Simulation summary

- clean Pt(111), one impact of a neutral 6.8 eV Xe atom, impact at 30° to the surface normal on a slab at 0 K, incoming line at perpendicular distances of 0.85 and 1.93 Å from two uppermost Pt atoms, depth positive below the highest host atom and negative above: r²SCAN molecular dynamics (remark: one trajectory, not a mean) kinetic energy of the projectile (at 160.5 fs) 2.16 eV, kinetic energy of the projectile (at 196.5 fs) 2.58 eV, kinetic energy of the projectile (at 232.5 fs) 2.62 eV, kinetic energy of the projectile (at 268.5 fs) 2.57 eV, kinetic energy of the projectile (at 304.5 fs) 2.53 eV
- clean W(100), one impact of a neutral 15 eV He atom, incidence along the surface normal, impact parameter 0.70 Å with respect to first-layer W and 1.64 Å with respect to W at 1.5 Å depth, surface temperature 0 K, depth counted downward from the top host atom: r²SCAN molecular dynamics (remark: one trajectory, not a mean) kinetic energy of the projectile (at 13.9 fs) 12.34 eV, kinetic energy of the projectile (at 16.6 fs) 12.68 eV, kinetic energy of the projectile (at 24.4 fs) 13.55 eV, kinetic energy of the projectile (at 32 fs) 13.94 eV, kinetic energy of the projectile (at 39.5 fs) 14.31 eV, kinetic energy of the projectile (at 46.9 fs) 14.39 eV
- clean m-HfO2(-111), one impact of a neutral 5 eV F atom, incident along the normal, on a line that passes 0.80 Å from O 1.2 Å below the top and 1.59 Å from Hf 1.2 Å below the top, slab at 0 K, at the moment of the greatest force on the projectile: r²SCAN molecular dynamics (remark: the total energy wasn't well conserved; one trajectory, not a mean) kinetic energy of the projectile 0.59 eV
- Si(100)-(2×1) with H-saturated dimers (1 H on each dimer Si), one impact of a neutral 25 eV Ar atom, incident along the normal, aimed at a point 0.1 Å from the middle of the widest gap between the top atoms, on a line that passes 1.91 Å from Si 1.2 Å below the top and 0.15 Å from Si 2.5 Å below the top, slab at 0 K, depths below the host's highest atom, negative above it: r²SCAN molecular dynamics (remark: one trajectory, not a mean) kinetic energy of the projectile (at 1.2 fs) 25.02 eV, kinetic energy of the projectile (at 7.1 fs) 24.97 eV, kinetic energy of the projectile (at 13 fs) 24.83 eV, kinetic energy of the projectile (at 19 fs) 24.28 eV, kinetic energy of the projectile (at 25.1 fs) 22.22 eV, kinetic energy of the projectile (at 31.6 fs) 16.84 eV